{"formula": "NaAlSeCl2", "sg": "Ima2", "xc": "derived from G0W0 with the Bethe-Salpeter equation (from r²SCAN)", "theoretical absolute deviation of the optical gap from 5.2 eV [eV]": 0.25}
{"formula": "RbYO₂", "sg": "R3̄m", "xc": "derived from G0W0 with the Bethe-Salpeter equation (from r²SCAN)", "theoretical absolute deviation of the optical gap from 5.2 eV [eV]": 0.22}